First-principles data

- a-InGaZnO4 (low density, 5.24 g/cc), In atom (neighbours O at 2.08, 2.09, 2.16 and 2.16 Å; H at 1.87 Å; nearest metal Ga at 3.17 Å; 1.87 Å from the defect) at an O vacancy holding one H (charge +1; as H on metal; the missing O was bonded to 2 In and 1 Ga; nearest metals In at 2.0 Å, Ga at 2.0 Å, In at 2.1 Å, Ga at 3.0 Å and In at 3.5 Å): HSE06 on r²SCAN geometries (remark: such values missed their lab check, which had only other elements; a learned potential made the glass; the sign means little, as η is near 1) quadrupole coupling constant C_Q of ¹¹⁵In -280 MHz, electric-field-gradient (EFG) asymmetry η 0.92
- the aqueous equilibrium [Ru(C6H4O2)(H2O)4]⁺ + C6H4O2²⁻ ⇌ [Ru(C6H4O2)2(H2O)2]⁻ + 2 H2O, ligand, in any protonation state: catecholate: LC-ωPBE-D3(BJ)/SMD//B3LYP-D4 with no outer waters (remark: the same calculation in ωB97M-V/SMD missed its lab check; the method's mean absolute error on like measurements is 8.8 log units) log10 of the stability constant at 25 °C 34.1